First-principles data

Q: What does r2SCAN+SOC give for Ag replacing Cu in PtNiCuAl₃ in P3m1, trigonal (1 out of 6)?
A: The electronic density of states near the Fermi level (within about 0.4 eV) is 0.259 states/eV per atom.

Task: estimate the HISS result for the (100) surface of InAl2NP2 in I-4m2 (7.5 Å film) (remark: doubtful: it includes the strain energy of another functional's geometry).
Answer: E_surf 0.8 J/m^2

Q: What does HSE06 give for FeGaAl in I4mm, tetragonal?
A: The computed band gap is 1.0 eV.

Task: estimate the r2SCAN+SOC result for the (010) surface of Ag₂AlTe₃ in Cc, monoclinic (19.9 Å thin film).
Answer: electronic density of states near the Fermi level (within about 0.2 eV) 0.543 states/eV per atom

Task: estimate the HSE06 result for a neutral Co vacancy (site 1 of 3) in Co6NiSi7 in C2/m (28-atom cell, from the pure elements) (remark: doubtful: it includes the strain energy of another functional's geometry).
Answer: formation enthalpy 0.7 eV

Q: What does HSE06+D3(BJ) give for Pt replacing Ni in CdI2-type nickel dioxide (1 out of 9)?
A: The computed largest gap near E_F is 2.148 eV and the computed ε(lowest unoccupied) − ε(highest occupied) is 2.148 eV.

Q: What does HISS give for the (010) surface of IrSi (iridium monosilicide) in P2₁/c, monoclinic (20.5 Å thin film) (remark: doubtful: it includes the strain energy of another functional's geometry)?
A: The E_surf is 2.5 J/m^2.

Task: estimate the r²SCAN result for the (100) surface of ordered InAs₀.₅Sb₀.₅ in P4/nmm, tetragonal (5.7 Å thin film).
Answer: work function φ 4.4 eV

Q: What does PBEsol give for the (010) surface of Cr₄N in Fdd2, orthorhombic (6.9 Å thin film)?
A: The work function φ is 3.8 eV.

Task: estimate the r²SCAN result for Rh3Pt7 in C2/m.
Answer: a-axis lattice constant 14.06 angstrom, b lattice parameter 3.902 angstrom, lattice constant c 5.511 angstrom, density ρ 18.76 g/cm^3, mean distance to the closest neighbouring atom 2.737 angstrom and conventional-cell β 101.4 deg

Task: estimate the HISS result for the (001) surface of YCo2In in Pmma (7.1 Å film).
Answer: net spin moment 0.9 Bohr magnetons per atom

Q: What does PBEsol give for Mg substituting for Mo in β-MoB2 in R-3m (1 in 8)?
A: The ΔE_sub is 1.8 eV.

Q: What does r2SCAN+rVV10 give for a nanosheet of ScOCl (scandium oxychloride) in Pmmn, orthorhombic (2L)?
A: The cleavage energy is 0.2 J/m^2.

Task: estimate the HSE12s result for Au₅In₆Sb₄ in P1, triclinic.
Answer: electronic density of states near the Fermi level (within about 0.4 eV) 0.331 states/eV per atom

Task: estimate the HSE12s result for the (010) surface of Sr2CaAu in Pnma (10.3 Å film).
Answer: work function φ 2.6 eV

Q: What does DD-r2SCANH give for Cs2HgF4 in I4/mmm?
A: The computed largest gap near E_F is 5.975 eV and the computed ε(lowest unoccupied) − ε(highest occupied) is 5.975 eV.

Task: estimate the PBEsol result for Y₅PdCu₄ in P4/mmm, tetragonal (remark: without LO-TO splitting).
Answer: highest-frequency Γ mode without LO–TO splitting 178 cm⁻¹

Q: What does r²SCAN give for Bi replacing Rh in L12 VRh₃ (1 out of 24) (remark: doubtful: the average over energy may be far from the value at the Fermi level itself, and can even change the other way)?
A: The electronic density of states near the Fermi level (within about 0.4 eV) is 0.764 states/eV per atom.

Task: estimate the MEAM (force field) result for the (11-20) surface of Mn3Fe5 in R-3m (4.8 Å film).
Answer: E_surf 2.0 J/m^2

Q: What does r²SCAN give for Ti₂MoNi in P4/mmm, tetragonal?
A: The a-axis lattice constant is 3.111 angstrom, the lattice constant c is 6.024 angstrom, the density ρ is 7.130 g/cm^3, the mean distance to the closest neighbouring atom is 2.662 angstrom and the average distance from Ni to its 8 nearest neighbors is 2.659 angstrom.

Task: estimate the PET-MAD-S 1.6+D3(BJ) (machine-learned potential) result for the (112̄0) surface of ordered Mg₀.₅Hg₀.₂₅Zn₀.₂₅S in P3m1, trigonal (8.0 Å thin film).
Answer: E_surf 0.6 J/m^2

Task: estimate the PBEsol result for BaInTeO6 in P312.
Answer: electronic density of states near the Fermi level (within about 0.2 eV) 1.063 states/eV per atom, VRH shear modulus G 30.56 GPa, E_VRH 81.07 GPa, C11 153.1 GPa, C12 86.12 GPa and C13 49.29 GPa

Q: What does HSE06 give for NaLuSe₂ in R3̄m, rhombohedral?
A: The computed minimum vertical band gap is 3.973 eV.

Q: What does HISS give for SrPdSb in P6₃/mmc, hexagonal?
A: The electronic density of states near the Fermi level (within about 0.4 eV) is 0.508 states/eV per atom.